| Compound | System | Theory | Remark | Δ(E_CBM − EF) at the top interface relative to the stoichiometric termination [eV] |
|---|---|---|---|---|
| shorted metal-ferroelectric-metal structure of Pca2_1 Hf₀.₅Zr₀.₅O₂(001) with O-terminated IrO₂(100) as top and bottom electrodes | 8 cation planes thick, ordered alloy, rutile IrO2 strained to fit the film, abrupt single-domain model, polarization counted from cubic fluorite, with 1/2 O added for each outermost cation at its top interface, polarized toward the top interface | PBEsol on r²SCAN+rVV10 geometries | not checked against measurements; an electrode reconstructed; the reference film became distorted at an interface | 2.45 |